Calculated properties

Task: estimate the PBEsol+D3(BJ) result for Pb<sub>Ga</sub> (site 3 of 4) in Al<sub>4</sub>Ga<sub>4</sub>NP<sub>7</sub> [P1] (1/8 substitution) (remark: doubtful: the moment doesn't fit the electron count, so bands are partly filled on this k-mesh).
Answer: cell spin magnetic moment 0.555 Bohr magnetons and highest spin moment of any atom 0.091 Bohr magnetons

Task: estimate the HISS result for neutral Vac<sub>W</sub> (next to 8 W) in Ta<sub>2</sub>TiW<sub>5</sub> [I4/mmm] (32 atoms/cell).
Answer: DOS near E<sub>F</sub> (about ±0.4 eV) 0.694 states/eV per atom